Simulation summary

Within PBE, Pt₂SSe₃ in P3m1 (remark: doubtful: it includes the strain energy of another functional's geometry) is found to have a formation energy of -0.3 eV/atom. Within PBE+D4, K4LiInF8 in C2/m is found to have a volume of 17 Å³/atom. LaTaN₂O in Fmmm (+1% uniaxial strain along [010]) was studied in PET-MAD-S 1.6 (machine-learned potential), where its volume equals 13 Å³/atom. BiFeTa₂O₈ in Cm (-1% uniaxial strain along [010]) was studied in PBEsol, where its largest spin moment on one atom equals 3.971 μB, its energy relative to the unstrained cell equals 1.161 meV/atom and its uniaxial stress, positive in tension equals -2.765 GPa.